Calculated properties

Fe$_{3}$Mn$_{4}$ (I4/mmm) | r2SCAN meta-GGA | atomic volume 12.9 Å^3/atom